First-principles data

With r2SCAN+D4, we obtain for Ho5O7Cl in R-3m, no. 166 a ρ of 8.64 g cm⁻³ and a ΔE vs. competing phases of 39 meV per atom.
With PBEsol, we obtain for YPtSi3 in I4mm, no. 107 a ρ of 7.18 g cm⁻³ and a total density of states (TDOS) at EF of 0.32 per eV per atom.